Within HSE06, LaAlSi2 (P-3m1) is found to have a DOS near EF (about ±0.2 eV) of 0.246 states/eV per atom. The (110) face of Co5Pd (P4/mmm) (5.4 Å slab) was studied in AM05, where its DOS near EF (about ±0.2 eV) equals 1.475 states/eV per atom and its largest local spin magnetic moment μ_spin equals 1.929 Bohr magnetons. cobalt (P6/mmm) was studied in PBEsol, where its DOS near EF (about ±0.2 eV) equals 0.730 states/eV per atom, its mean Fermi speed equals 3.491 10⁵ m/s, its spin polarisation near the Fermi level equals -53.43 %, its largest local spin magnetic moment μ_spin equals 1.641 Bohr magnetons, its magnetocrystalline anisotropy energy (MAE, easy axis positive) equals -0.142 meV per atom and its orbital contribution to the magnetic moment of the most magnetic element equals 0.056 Bohr magnetons. As measured, Co (phase not stated) has an ordered moment of 1.71 μB (for Co, net of 3d and 4s parts, neutron diffraction). The (010) face of Al2VO5 (Cmcm) (9.3 Å slab) was studied in vdW-DF-cx, where its DOS near EF (about ±0.2 eV) equals 0.329 states/eV per atom, its spin polarisation near the Fermi level equals 99.70 % and its largest local spin magnetic moment μ_spin equals 1.383 Bohr magnetons. The (311) face of Sc3Ga (Pm-3m) (7.8 Å slab) was studied in MS-PBEl, where its DOS near EF (about ±0.2 eV) equals 1.409 states/eV per atom. Within TM, the (001) face of Ag3In (Pmmn) (5.1 Å slab) is found to have a DOS near EF (about ±0.2 eV) of 0.368 states/eV per atom. The (110) face of Y2IrIn (P4/mmm) (12.1 Å slab) was studied in HSE06 (remark: doubtful), where its DOS near EF (about ±0.2 eV) equals 0.486 states/eV per atom. The (0001) face of Ag3Zn3In (P6_3/m) (7.0 Å slab) was studied in r2SCAN (remark: doubtful), where its DOS near EF (about ±0.2 eV) equals 0.313 states/eV per atom. The (0001) face of Sc4Rh2Ga (R-3m) (21.8 Å slab) was studied in PBEsol, where its DOS near EF (about ±0.2 eV) equals 0.623 states/eV per atom. Within r²SCAN+D3(BJ)-ATM, AuCuZn2 (Pmmn) is found to have a DOS near EF (about ±0.2 eV) of 0.261 states/eV per atom. Within WC, In2Al (C2/c) is found to have a DOS near EF (about ±0.2 eV) of 0.437 states/eV per atom. Within optPBE-vdW, a (100) surface slab of PdAu4Ag3 (thickness ≈ 10 Å, indexed as {110} in the underlying tetragonal cell, Cd substituted for the outermost Ag) (remark: doubtful) is found to have a DOS near EF (about ±0.2 eV) of 0.285 states/eV per atom. Within LDA, O3-cobalt dioxide is found to have a DOS near EF (about ±0.2 eV) of 0.886 states/eV per atom, a mean Fermi speed of 1.516 10⁵ m/s, a spin polarisation near the Fermi level of -45.58 % and a largest local spin magnetic moment μ_spin of 0.573 Bohr magnetons. The (001) face of VW5Mo6 (Immm) (13.3 Å slab) was studied in PBEsol, where its DOS near EF (about ±0.2 eV) equals 0.654 states/eV per atom. Within mBEEF, a (10-10) surface slab of ScZr8 (film thickness ca. 7 Å, Miller–Bravais indices {11-20} in the underlying hexagonal lattice) is found to have a DOS near EF (about ±0.2 eV) of 1.591 states/eV per atom. A (11-20) film of Sc4Pt2CuZn (about 9 Å thick ({110} on the underlying cubic axes)) was studied in HSE12s, where its DOS near EF (about ±0.2 eV) equals 0.634 states/eV per atom. Within BEEF-vdW, a (110) film of Fe2Ge (about 11 Å thick) is found to have a DOS near EF (about ±0.2 eV) of 0.696 states/eV per atom, a spin polarisation near the Fermi level of -38.01 % and a largest local spin magnetic moment μ_spin of 2.405 Bohr magnetons. Within TM, the (100) surface of Ti2PdNi2 (P4/mbm) (6.7 Å film) is found to have a DOS near EF (about ±0.2 eV) of 1.000 states/eV per atom. The (100) face of Ag2CuSnSe4 (I-42m) (11.4 Å slab) was studied in r2SCAN, where its DOS near EF (about ±0.2 eV) equals 0.429 states/eV per atom. The (11-20) face of BaSrPdAl (R3m) (11.0 Å slab) was studied in HSE06, where its DOS near EF (about ±0.2 eV) equals 0.764 states/eV per atom. Within PBEsol, a (110) surface slab of Ti5In4 (roughly 7 Å in thickness, outermost In sites occupied by Pb) is found to have a DOS near EF (about ±0.2 eV) of 1.155 states/eV per atom. Ti4SnBiN2 (P-6m2) was studied in v2-sregTM, where its DOS near EF (about ±0.2 eV) equals 0.611 states/eV per atom. WMoPt4 (P4/mmm) was studied in SCAN+rVV10, where its DOS near EF (about ±0.2 eV) equals 0.605 states/eV per atom. Zr2AgAl2 (P4/mbm) was studied in vdW-DF3-opt2, where its DOS near EF (about ±0.2 eV) equals 0.464 states/eV per atom.